Simulation summary

At the DFT-r2SCAN level, orthorhombic AgKRbSb (Ama2) shows a mean distance from K to its 15 nearest neighbours of 3.983 Å. According to DFT-r2SCAN, K3RbAg2Bi2 (Pm) has a mean distance from K to its 15 nearest neighbours of 4.000 Å.